DFT results

* Y3Ga3Mo2O12 in Ia-3d, neutral Ga vacancy, Ga-rich: DFT-r2SCAN formation enthalpy 1.83 eV
* Lu4Te5 in P-1: DFT-r2SCAN K0 51 GPa
* PbCu8Si3Se12 in P1, (101) surface: DFT-r2SCAN surface formation energy 0.29 J/m2
* Ba2RhGa in R3m: r²SCAN+rVV10 cell volume per atom 36.3 Å3/atom
* Ac3AlO6 in Cmc21: DFT-r2SCAN net magnetization 0.00 Bohr magnetons per atom
* Hg26SiCS26 in F-43m, without spin polarization: HSEsol theoretical density 7.59 g/cm^3
* Bi2WO6 in C2: DFT-HSE06 computed band gap Eg 3.76 eV
* Sc2TaC2 in P-3m1, (01-12) surface: DFT-r2SCAN surface formation energy 1.52 J/m2
* Sr2SiO4 in Pnma: DFT-HSE06 cell volume per atom 16.1 Å3/atom
* CaAl2Te4 in R-3m: r²SCAN+rVV10 G 16 GPa, Young's modulus of elasticity 39 GPa
* CaTiO3 in R3c, (11-20) surface: DFT-r2SCAN ionisation energy 6.53 eV
* Ti3C2Sb in P-3m1: DFT-r2SCAN net magnetization 0.00 Bohr magnetons per atom
* Rh2AlGe2 in P-3m1: DFT-r2SCAN net magnetization 0.00 Bohr magnetons per atom
* CoNi2 in Immm, (001) surface: DFT-r2SCAN surface formation energy 2.56 J/m2
* As4Se3 in Pnma: r²SCAN+rVV10 net magnetization 0.00 Bohr magnetons per atom
* MgZn3O4 in P-43m, (331) surface: DFT-r2SCAN (remark: may be polar) surface formation energy 1.58 J/m2
* HgZn4BeTe6 in P-421m: r²SCAN+rVV10 cell volume per atom 28.0 Å3/atom
* TaNiPt in Pmmn: DFT-r2SCAN computed band gap Eg 0.00 eV
* Ru2MnIn in I4/mmm: DFT-r2SCAN cell volume per atom 15.9 Å3/atom
* (NH4)3CsSn4Cl12 in P1: r²SCAN+rVV10 K0 13 GPa
* LiAg3O4 in P2/m: DFT-r2SCAN cell volume per atom 12.9 Å3/atom
* Co16Si7BP8 in P1: DFT-r2SCAN net magnetization 0.00 Bohr magnetons per atom
* Rb2KNaCa4I12 in C2/m, (001) surface: r²SCAN+rVV10 surface formation energy 0.21 J/m2
* TaSi4N7 in P63mc: DFT-r2SCAN heat of formation -1.11 eV per atom